Within r²SCAN shifted to the HSE06 gap, K2Na2Eu4Nb2O13 (C2/c) is found to have a refractive index at long wavelengths of 1.88, an electronic permittivity of 3.52, a refractive index at 589 nm of 1.92, a birefringence at long wavelengths of 0.028, a birefringence at 589 nm of 0.038 and a Abbe number of 21.
Within r²SCAN shifted to the HSE06 gap, Tb2O3 (C2/m) is found to have a refractive index at long wavelengths of 1.97, an electronic permittivity of 3.88, a refractive index at 589 nm of 2.00, a birefringence at long wavelengths of 0.041, a birefringence at 589 nm of 0.044 and a Abbe number of 46. Measurements on Tb2O3 (Ia-3) find a refractive index of 1.94 (ceramic). Measurements on Tb2O3 (cubic C-type, Ia-3) find an electronic permittivity of 4.5.
Within r²SCAN+rVV10 shifted to the HSE06 gap, KTaBr6 (F-43m) is found to have a refractive index at long wavelengths of 2.05, an electronic permittivity of 4.21, a refractive index at 589 nm of 2.23, an onset of direct absorption at 1 per μm of 2.83 eV, a computed onset above band gap of 0.12 eV and an onset of direct absorption at 10 per μm of 3.22 eV.
HoZnPO (R-3m) was studied in r²SCAN shifted to the HSE06 gap, where its refractive index at long wavelengths equals 2.76, its electronic permittivity equals 7.64, its refractive index at 589 nm equals 2.99, its birefringence at long wavelengths equals 0.035, its birefringence at 589 nm equals 0.025 and its onset of direct absorption at 1 per μm equals 2.75 eV.
Na4Au2SbAs (Amm2) was studied in r²SCAN shifted to the HSE06 gap, where its refractive index at long wavelengths equals 3.60, its electronic permittivity equals 12.9, its refractive index at 589 nm equals 3.53, its birefringence at long wavelengths equals 1.605, its birefringence at 589 nm equals 2.187 and its onset of direct absorption at 1 per μm equals 1.03 eV.
Within r²SCAN shifted to the HSE06 gap, Li2ZnGe (F-43m) is found to have a refractive index at long wavelengths of 4.38, an electronic permittivity of 19.2, a refractive index at 589 nm of 5.46, an onset of direct absorption at 1 per μm of 1.38 eV, a computed onset above band gap of 1.02 eV and an onset of direct absorption at 10 per μm of 1.59 eV.
NaCmSe2 (R-3m) was studied in r²SCAN+rVV10 shifted to the HSE06 gap, where its refractive index at long wavelengths equals 2.46, its electronic permittivity equals 6.04, its refractive index at 589 nm equals 2.66, its birefringence at long wavelengths equals 0.180, its birefringence at 589 nm equals 0.274 and its onset of direct absorption at 1 per μm equals 2.68 eV.
Within r²SCAN shifted to the HSE06 gap, Co4SnS8 (F-43m) is found to have a refractive index at long wavelengths of 3.52, an electronic permittivity of 12.4, a refractive index at 589 nm of 4.03, an onset of direct absorption at 1 per μm of 1.45 eV, a computed onset above band gap of 0.02 eV and an onset of direct absorption at 10 per μm of 1.66 eV.